Simulation summary

MoOI2* → MoOI* + I* on Mo(110) already carrying 10.7 × 10¹⁴ O adatoms/cm², 1.12 nm² cell / harmonic transition-state theory on RPBE//rev-vdW-DF2 (remark: the layer rearranges into a higher form than its reference, and a lower one may exist; an adsorbed state may be short-lived; the layer has a lower arrangement that the search missed; the barrier may be too high, as the path starts above the reactants' lowest state; no saddle, and the path may rise further) / log10(k_1/s⁻¹), forward step, T = 200 °C: -9.7 / log10(k_1/s⁻¹), forward step, T = 300 °C: -5.9 / log10(k_1/s⁻¹), forward step, T = 400 °C: -3.2
C in Fd-3m, #227, under a constant hydrostatic tension of 2 GPa, in tension along [100], other stresses relaxed, stress and strain counted from the hydrostatic state / DFT (PBEsol) / σ_true (tension, ε = 15%): 131.6 GPa / σ_true (tension, ε = 17.5%): 147.8 GPa / σ_true (tension, ε = 20%): 161.9 GPa / σ_true (tension, ε = 22.5%): 174.2 GPa / σ_true (tension, ε = 25%): 184.8 GPa / σ_true (tension, ε = 27.5%): 193.5 GPa
dried amorphous SiO2, with strained, exposed Si and 1.4 free OH per nm², Si atom (in Cl3Si; bonded to 3 Cl, and to O of the surface) of reacted SiCl4 (split into Cl3Si (on O) and Cl (on Si)), coverage 0.69 per nm² / r²SCAN on r²SCAN+rVV10 geometries (remark: one small patch, and a learned potential made the glass; the surface is metastable, as it has a lower form; other products may be lower) / atoms-in-molecules (AIM) charge on Si in the ground state: 3.00 e / net Bader charge of the core-ionized silicon atom, core-hole charge included: 2.68 e / Bader electrons gained by the adsorbate upon core-hole creation (overestimates the charge transfer): 0.23
amorphous Al2O3 between TiN(001) electrodes, model's 14 N atoms bonded to five Ti and one Al in the electrode in a stack / PBEsol on r²SCAN geometries (remark: atoms' shifts narrowly missed their lab check; one small model of the interface; the stack has a lower, rebuilt form) / mean ΔE_B(N 1s) (initial state, relative to the electrode-interior mean): -0.19 eV / minimum initial-state N 1s core-level shift relative to the mean line inside the electrode: -0.33 eV / highest nitrogen 1s core-level binding-energy shift (initial state) from the average over the interior of the electrode: 0.01 eV
Si(100)(2×1)-H (one H atop each dimer atom) with 1.7 Cl per nm² substituted for H, 1.18 nm² cell / r²SCAN+rVV10 / mean atoms-in-molecules (AIM) charge by Bader partitioning for added Cl with Si coordination number 1: -0.78 e / average Cl–Si distance for added Cl with 1 bonded Si neighbours: 2.077 Å
electron-impact fragmentation of WF6 gas into the cation WF5⁺ and the atomic anion F⁻ / r²SCAN-D4//ωB97X-D3(BJ) (remark: not checked against measurements) / thermochemical threshold at 0 K: 10.83 eV
isolated neutral Si–Ba diatomic system, lowest electronic state found, classical scattering by the repulsive part of the potential, Ba striking Si at rest, by laboratory energy / scalar-relativistic r²SCAN (remark: not checked against measurements) / elastic stopping cross section at 589 eV: 773 eV Å² / elastic stopping cross section at 1767 eV: 1320 eV Å² / elastic stopping cross section at 5890 eV: 2140 eV Å² / elastic stopping cross section at 17669 eV: 3030 eV Å²
clean C54-TiSi2(001), reaction H2 → H* + H*, 1.57 nm² cell, gas at 10 Pa / transition-state theory on optB88-vdW//r²SCAN+rVV10 (remark: r2SCAN+rVV10 missed its lab check on barriers; the slab has a lower form) / Arrhenius activation energy E_a with the adsorbed state as initial state, T = 250 °C: 0.34 eV / log10 of the first-order rate constant for reaction of the adsorbed species, in s⁻¹, at 250 °C: 9.2 / common logarithm of the rate coefficient for the reverse process (per second) at 250 °C: 9.1 / log10 of the reactive uptake coefficient at 250 °C: -2.9
a-InGaZnO4 obtained at a quenching rate of 270 K ps⁻¹, O atom (bonded to 3 In and 1 Ga at 1.89 to 2.35 Å), defect-free, quenched sample 1 / DFT (r2SCAN) (remark: such values missed their lab check; a learned potential made the glass) / ¹⁷O NMR quadrupolar coupling parameter C_Q: 1.94 MHz / EFG asymmetry parameter η: 0.54
single O vacancy in the near-interface region of an amorphous Al2O3/(-201)-oriented β-Ga2O3 structure, 1.1 Å into the β-Ga2O3 from interface 1, total charge 0, reaction: the O vacancy + H2 → 2 H on its cations / RPBE (remark: one path at one site in one model; not checked against measurements) / initial-state energy relative to the isolated neutral site and gas-phase H2: 2.90 eV / transition-state energy relative to the isolated neutral site and gas-phase H2: 3.17 eV / formation energy of the final state from the neutral site and gas-phase H2: 2.18 eV
one added water molecule (whole or as two hydroxyls) in amorphous In-Ga oxide (In:Ga = 2:1), at a site beside a void where it rests at charge 0 as two hydroxyls, with O bonded to Ga at 1.91 Å, In at 2.25 Å, and O bonded to In at 2.09 Å, In at 2.13 Å, Fermi level at the conduction band minimum, against water vapour / HSE06 (relaxed in HSE06) (remark: a learned potential made the glass; not checked against measurements, and a related check on crystals missed; without dispersion; one site in one model) / charged-state formation energy (q = 0): -0.94 eV
t-Hf0.5Zr0.5O2 (001) slab in vacuum (P42/nmc, 6 cation layers), indexed on a 3.6 × 3.6 × 5.2 Å cell, Hf and Zr in alternate planes, with 1 HCl taken up on each face per 26 Å² cell / one-shot HSE06 on r²SCAN+rVV10 orbitals and geometries (remark: not checked against measurements; the film left that phase as it relaxed, and what it became depends on the search) / surface excess energy per unit area relative to the parent crystal and gaseous HCl at 0 K, averaged over both sides: 0.103 J m-2 / ΔE vs. bulk m-phase (P21/c) and free HCl at 0 K: 153.1 meV per cation / adsorption energy per HCl relative to the bare film (negative if favorable): -1.911 eV
dissociative ionization of gas-phase WCl2Br by electron impact to give WClBr⁺ + Cl + 2e⁻ / PBE0-D3(BJ)//ωB97X-D3(BJ) (remark: not checked against measurements) / thermochemical threshold at 0 K: 12.36 eV
the reactant complex of the gas-phase ligand exchange MoF6 + AlH3 → MoHF5 + AlH2F, singlet / ωB97M-V//ωB97X-D3(BJ) (remark: not checked against measurements) / enthalpy minus the summed enthalpies of the isolated reactants, all at 298 K: -19.8 kJ/mol
the aqueous cleavage of the Ge-Si bond of Ge(OSiH3)(SiH3)2-SiH3 (a cluster model of SiGe under its native oxide) by HF2⁻, 3 further explicit waters, etchant at 1 mol/L, an alternative to the lowest path found, direct path with no adduct / ωB97M-V/SMD//B3LYP-D4 (remark: this method missed its lab check; ωB97M-V's barriers for Ge and SiGe are far above those from measured etch rates) / Gibbs free energy barrier at 25 °C (largest rise from the reactants or any preceding minimum): 152.4 kJ/mol
reaction Si(GeH3)(OH)2-H + F⁻ (Si-H cleavage, aqueous, SiGe cluster model), 3 further explicit waters, etchant at 1 mol/L, associative path / PBE0-D3(BJ)/SMD//B3LYP-D4 (remark: this method missed its lab check) / ΔG_RC relative to isolated reactants (T = 25 °C): 11.1 kJ/mol / Gibbs energy of activation Δ‡G for TS1 measured from the isolated reactants (formation of the Si-F bond, 25 °C): 40.5 kJ/mol / ΔG(INT1, adduct) at 25 °C relative to separated reactants: 28.3 kJ/mol / ΔG(isolated reactants → transition state 2) for cleavage of the Si–H bond at 25 °C: 64.2 kJ/mol / Gibbs free energy of the second intermediate (bond cleaved, new group on the central atom) relative to the separated reactants at 25 °C: 49.6 kJ/mol / G(TS3, H transfer) − G(isolated reactants) at 25 °C: 66.9 kJ/mol
amorphous Ga2O3, Ga atom (bonded to 4 O; 3.80 Å from the defect) at an O vacancy (charge +2; the missing O was bonded to 4 Ga; nearest metals Ga at 2.1 Å, Ga at 2.2 Å, Ga at 2.3 Å, Ga at 2.4 Å and Ga at 3.3 Å) / DFT (r2SCAN) (remark: such values missed their lab check; a learned potential made the glass) / nuclear quadrupole coupling constant C_Q of ⁷¹Ga: 23.8 MHz / EFG asymmetry parameter η: 0.43
SnO2 (P42/mnm) with F on 2.08% of the O sites (1.1×10²¹ cm⁻³), periodic array of neutral dopants, at the undoped r2SCAN lattice, no spin-orbit coupling / DFT (r2SCAN) (remark: the same calculation in HSE06 missed its lab check) / theoretical E_g(doped) − E_g(undoped), taken between host-like band edges: -0.057 eV
Ni(CO)4 adsorbed on (110)-oriented, Al/Ni-terminated NiAl after prior adsorption of 6.4 CO per nm², 0.94 nm² cell / rev-vdW-DF2 / max. Ni-C bond length (adsorbate): 1.82 Å / C-O bond length of the adsorbed species: 1.15 Å
SiGe in F-43m, #216, primary knock-on germanium atom, bonded to 4 Si, 144-atom cell at 0 K, kicked along [0.75 0.4 1], 54° from pointing at a bonded neighbour, on a line that passes 1.3 Å from the Ge atom 3.7 Å ahead, one trajectory after a recoil of 24.8 eV / r²SCAN molecular dynamics / displacement of the primary knock-on atom from its lattice site at 59.01 fs: 3.72 Å / displacement of the primary knock-on atom from its lattice site at 88.58 fs: 4.99 Å / displacement of the primary knock-on atom from its lattice site at 132.72 fs: 5.93 Å / displacement of the primary knock-on atom from its lattice site at 199.98 fs: 6.15 Å / displacement of the primary knock-on atom from its lattice site at 295.57 fs: 6.38 Å / displacement of the primary knock-on atom from its lattice site at 444.6 fs: 6.90 Å
hydroxylated alpha-Al2O3 (0001) surface with 15.3 bridging OH groups per square nanometre, reaction O-H* + W(NtBu)2(NMe2)2 → O-W(NtBu)2(NMe2)* + HNMe2 (first ligand exchange), 1.37 nm² cell / HSE06-D3(BJ)//r²SCAN+rVV10 (remark: r2SCAN+rVV10 missed its lab check on barriers; a lower path may exist; includes a rearrangement after desorption) / overall energy barrier including desorption (largest rise from any state to a later one): 0.78 eV
amorphous MoO3 with 4.1 × 10¹⁴ OH/cm² (model of Mo native oxide), reaction O-H* + Si(nPr)(OMe)3 → O-Si(nPr)(OMe)2* + MeOH (Si(nPr)(OMe)3 = trimethoxy(propyl)silane), 1.46 nm² cell / optB88-vdW//r²SCAN+rVV10 (remark: r2SCAN+rVV10 missed its lab check on barriers; a lower path may exist; one patch of a glass that a learned potential made) / activation energy from the adsorbed state: 0.91 eV / ΔE‡ relative to the separated reactants: -0.30 eV
gaseous ZnEt, name: ethylzinc / ωB97X-D3(BJ) / vibrational zero-point energy: 1.735 eV / ω_min (harmonic): 188 1/cm / highest harmonic vibrational frequency: 3124 1/cm
amorphous In-Ga-Zn oxide (In:Ga:Zn = 1:1:4), O atom (bonded to 4 Zn; 3.06 Å from the defect) at an O vacancy holding one H (charge +1; as H on metal; the missing O was bonded to 1 In and 2 Zn; nearest metals Zn at 1.8 Å, In at 2.0 Å, Zn at 3.0 Å, Zn at 3.1 Å and Ga at 3.1 Å) / LAK on r²SCAN geometries (remark: such values missed their lab check; a learned potential made the glass) / ¹⁷O NMR quadrupolar coupling parameter C_Q: 3.03 MHz